compound & space group & case & expt. & theory & theoretical bandgap energy [eV] \\
\hline
ZrSi3O8 & Immm & - & - & PBEsol & 3.10 \\
Co$_3$PdPt$_2$ & P3m1, No. 156 & cell parameters taken from Co$_3$PdNi$_2$ & - & PBEsol & 0.00 \\
GaAlN2 & P3m1 & -1% biaxial strain in the (11-20) plane & - & HSE06@PBE & 4.31 \\
WNbS$_3$Se & - & two-dimensional (2D) nanosheet, +0.75% in-plane uniaxial strain perpendicular to the shortest lattice vector & - & GFN1-xTB (tight binding) & 0.00 \\
ilmenite-type MnSnO$_3$ & - & biaxial ε$_∥$ = -1.5%, (0001) plane & - & mBJ & 1.69 \\
HfSe$_2$ & P2$_1$/c, No. 14 & +2% (100) biaxial strain, out-of-plane dimension fixed & unstrained HfSe2 (CdI2 type, P-3m1): band gap = 1.13 eV (indirect, optical absorption) & AM05 & 0.51 \\
ordered LiNb$_{0.5}$Ta$_{0.5}$O$_3$ & R3, No. 146 & - & - & LDA & 4.03 \\
SeBr$_4$ & P2$_1$2$_1$2$_1$, No. 19 & - & - & HSE06 & 2.22 \\
K$_2$AgSbBr$_6$ & Fm$\bar{3}$m, No. 225 & at a pressure of 3 GPa & - & GLLB-SC & 1.21 \\
Hf$_2$VPtSi$_4$ & Pm, No. 6 & - & - & r²SCAN & 0.00 \\
TiO$_2$ & P4$_2$/nmc, No. 137 & - & TiO2 (phase not stated): band gap = 3.0 eV (bulk) & GW (G₀W₀@PBE) & 3.79 \\
wurtzite ZnS & P63mc & - & band gap = 3.91 eV (2H, 2 K, gap at Gamma) & GW (G₀W₀@PBEsol) & 3.40 \\